Computed values

Calculations on Mg2Pd3Sn2 (R3m) with DFT (r2SCAN) yield an electrons per atom (filled shells, Pd 4d) of 9.5, a band centre from the Fermi level (filled shells, Pd 4d) of -3.58 eV, an electrons per atom (filled shells, Sn 5s) of 1.5, a band centre from the Fermi level (filled shells, Sn 5s) of -7.94 eV, an electrons per atom (filled shells, Sn 5p) of 3.2 and a band centre from the Fermi level (filled shells, Sn 5p) of -3.32 eV.
With DFT (r2SCAN), we obtain for Na3AmV2O8 (P21/c) an electrons per atom (filled shells, Am 6d) of 1.2, a band centre from the valence band top (filled shells, Am 6d) of -4.68 eV, an electrons per atom (filled shells, Am 5f) of 6.2, a band centre from the valence band top (filled shells, Am 5f) of -0.60 eV, an electrons per atom (filled shells, V 3d) of 3.0 and a band centre from the valence band top (filled shells, V 3d) of -4.93 eV.
Calculations on MnCoGe (P3m1) with DFT (r2SCAN) yield an electrons per atom (filled shells, Mn 3d) of 5.7, a band centre from the Fermi level (filled shells, Mn 3d) of -3.05 eV, an electrons per atom (filled shells, Co 3d) of 8.0, a band centre from the Fermi level (filled shells, Co 3d) of -2.10 eV, an electrons per atom (filled shells, Ge 4s) of 1.5 and a band centre from the Fermi level (filled shells, Ge 4s) of -9.90 eV.
Calculations on FrLaZnTe3 (Cmcm) with r2SCAN+rVV10 yield an electrons per atom (filled shells, La 5d) of 1.9, an electrons per atom (filled shells, La 4f) of 0.2, a band centre from the valence band top (filled shells, La 4f) of -0.81 eV, an electrons per atom (filled shells, Zn 3d) of 10, a band centre from the valence band top (filled shells, Zn 3d) of -6.65 eV and an electrons per atom (filled shells, Te 5s) of 1.8.
With r2SCAN+U, we obtain for CrZrSbO6 (P42nm) an electrons per atom (filled shells, Cr 3d) of 4.0, a band centre from the valence band top (filled shells, Cr 3d) of -2.01 eV, an electrons per atom (filled shells, Zr 4d) of 1.7, a band centre from the valence band top (filled shells, Zr 4d) of -3.89 eV, an electrons per atom (filled shells, Sb 5s) of 0.7 and a band centre from the valence band top (filled shells, Sb 5s) of -8.55 eV.
With DFT (r2SCAN), we obtain for FeCuAl2 (P4/mmm) an electrons per atom (filled shells, Fe 3d) of 7.1, a band centre from the Fermi level (filled shells, Fe 3d) of -1.76 eV, an electrons per atom (filled shells, Cu 3d) of 9.7, a band centre from the Fermi level (filled shells, Cu 3d) of -4.13 eV, an electrons per atom (filled shells, Al 3p) of 2.4 and a band centre from the Fermi level (filled shells, Al 3p) of -4.30 eV.
Calculations on Ni2HfGa (P63/mmc) with DFT (r2SCAN) yield an electrons per atom (filled shells, Ga 4p) of 2.6 and a band centre from the Fermi level (filled shells, Ga 4p) of -3.25 eV.
Calculations on hohmannite (Fe2O(SO4)2·8H2O) (P-1) with r2SCAN+U+rVV10 yield an electrons per atom (filled shells, O 2p) of 5.0 and a band centre from the valence band top (filled shells, O 2p) of -3.16 eV.
With r2SCAN+rVV10, we obtain for CsTl5Br6 (C2/m) an electrons per atom (filled shells, Cs 5p) of 6.0, a band centre from the valence band top (filled shells, Cs 5p) of -7.42 eV, an electrons per atom (filled shells, Tl 6s) of 1.9, a band centre from the valence band top (filled shells, Tl 6s) of -3.74 eV, an electrons per atom (filled shells, Tl 6p) of 0.8 and an electrons per atom (filled shells, Br 4p) of 5.4.
With DFT (r2SCAN), we obtain for InB3O6 (Ibam) an electrons per atom (filled shells, O 2p) of 4.9 and a band centre from the valence band top (filled shells, O 2p) of -3.58 eV.
With DFT (r2SCAN), we obtain for GdRu2B2 (Fddd) an electrons per atom (filled shells, Gd 5d) of 1.8, a band centre from the Fermi level (filled shells, Gd 5d) of -2.69 eV, an electrons per atom (filled shells, Gd 4f) of 7.1, a band centre from the Fermi level (filled shells, Gd 4f) of -4.99 eV, an electrons per atom (filled shells, Ru 4d) of 7.2 and a band centre from the Fermi level (filled shells, Ru 4d) of -2.69 eV.
With r2SCAN+rVV10, we obtain for TlUO3Cl (P21/m) an electrons per atom (filled shells, U 5f) of 2.6, a band centre from the valence band top (filled shells, U 5f) of -2.15 eV, an electrons per atom (filled shells, O 2p) of 4.4, a band centre from the valence band top (filled shells, O 2p) of -2.76 eV, an electrons per atom (filled shells, Cl 3p) of 5.4 and a band centre from the valence band top (filled shells, Cl 3p) of -1.95 eV.
With DFT (r2SCAN), we obtain for Sr4MgNb3O12 (Im-3m) an electrons per atom (filled shells, Nb 4d) of 2.7, a band centre from the Fermi level (filled shells, Nb 4d) of -6.75 eV, an electrons per atom (filled shells, O 2p) of 5.1 and a band centre from the Fermi level (filled shells, O 2p) of -5.47 eV.
Calculations on MoTe3SeBr (P-1) with r2SCAN+rVV10 yield an electrons per atom (filled shells, Se 4p) of 4.3, a band centre from the valence band top (filled shells, Se 4p) of -2.97 eV, an electrons per atom (filled shells, Br 4p) of 5.5 and a band centre from the valence band top (filled shells, Br 4p) of -2.25 eV.
With DFT (r2SCAN), we obtain for Ba2PdAu2 (C2/m) an electrons per atom (filled shells, Ba 5p) of 6.0, a band centre from the Fermi level (filled shells, Ba 5p) of -13.99 eV, an electrons per atom (filled shells, Pd 4d) of 9.7, a band centre from the Fermi level (filled shells, Pd 4d) of -2.38 eV, an electrons per atom (filled shells, Au 5d) of 9.8 and a band centre from the Fermi level (filled shells, Au 5d) of -4.49 eV.
With DFT (r2SCAN), we obtain for BaAu2F8 (I422) an electrons per atom (filled shells, Ba 5p) of 6.0, a band centre from the valence band top (filled shells, Ba 5p) of -9.54 eV, an electrons per atom (filled shells, Au 5d) of 8.6, a band centre from the valence band top (filled shells, Au 5d) of -2.64 eV, an electrons per atom (filled shells, F 2p) of 5.6 and a band centre from the valence band top (filled shells, F 2p) of -2.71 eV.
With DFT (r2SCAN), we obtain for Sc6Zr2N (C2/c) an electrons per atom (filled shells, Sc 3d) of 1.7, a band centre from the Fermi level (filled shells, Sc 3d) of -1.18 eV, an electrons per atom (filled shells, Zr 4d) of 3.2, a band centre from the Fermi level (filled shells, Zr 4d) of -1.13 eV, an electrons per atom (filled shells, N 2p) of 4.3 and a band centre from the Fermi level (filled shells, N 2p) of -4.26 eV.
Calculations on AgGe4Te5 (I4/mmm) with r2SCAN+rVV10 yield an electrons per atom (filled shells, Ag 4d) of 9.8, a band centre from the Fermi level (filled shells, Ag 4d) of -4.34 eV, an electrons per atom (filled shells, Ge 4s) of 1.8, a band centre from the Fermi level (filled shells, Ge 4s) of -7.54 eV, an electrons per atom (filled shells, Ge 4p) of 2.2 and an electrons per atom (filled shells, Te 5s) of 1.8.
With DFT (r2SCAN), we obtain for Ru4PdGa5 (P4/mmm) an electrons per atom (filled shells, Ga 4p) of 2.0 and a band centre from the Fermi level (filled shells, Ga 4p) of -4.13 eV.
Calculations on Ba3Cu2F12 (Pnnm) with DFT (r2SCAN) yield an electrons per atom (filled shells, Ba 5p) of 6.0, a band centre from the valence band top (filled shells, Ba 5p) of -8.97 eV, an electrons per atom (filled shells, Cu 3d) of 8.7, a band centre from the valence band top (filled shells, Cu 3d) of -3.66 eV, an electrons per atom (filled shells, F 2p) of 5.7 and a band centre from the valence band top (filled shells, F 2p) of -2.14 eV.
Calculations on Sr3MnTi2O9 (P-3m1) with r2SCAN+U yield an electrons per atom (filled shells, Mn 3d) of 4.8, a band centre from the valence band top (filled shells, Mn 3d) of -4.10 eV, an electrons per atom (filled shells, Ti 3d) of 2.0, a band centre from the valence band top (filled shells, Ti 3d) of -3.43 eV, an electrons per atom (filled shells, O 2p) of 5.1 and a band centre from the valence band top (filled shells, O 2p) of -2.36 eV.
Calculations on RbPbMoO5 (C2/c) with DFT (r2SCAN) yield an electrons per atom (filled shells, Rb 4p) of 6.0, a band centre from the Fermi level (filled shells, Rb 4p) of -10.34 eV, an electrons per atom (filled shells, Pb 6s) of 1.4, a band centre from the Fermi level (filled shells, Pb 6s) of -6.73 eV, an electrons per atom (filled shells, Pb 6p) of 0.9 and a band centre from the Fermi level (filled shells, Pb 6p) of -4.69 eV.
With r2SCAN+rVV10, we obtain for Pt2Bi3Te (P21) an electrons per atom (filled shells, Pt 5d) of 9.0, a band centre from the Fermi level (filled shells, Pt 5d) of -3.74 eV, an electrons per atom (filled shells, Bi 6s) of 1.8, a band centre from the Fermi level (filled shells, Bi 6s) of -11.19 eV, an electrons per atom (filled shells, Bi 6p) of 3.1 and a band centre from the Fermi level (filled shells, Bi 6p) of -3.36 eV.
Calculations on IrPd4Pt4 (I4/mmm) with DFT (r2SCAN) yield an electrons per atom (filled shells, Ir 5d) of 7.8, a band centre from the Fermi level (filled shells, Ir 5d) of -3.13 eV, an electrons per atom (filled shells, Pd 4d) of 9.2, a band centre from the Fermi level (filled shells, Pd 4d) of -2.92 eV, an electrons per atom (filled shells, Pt 5d) of 8.9 and a band centre from the Fermi level (filled shells, Pt 5d) of -3.38 eV.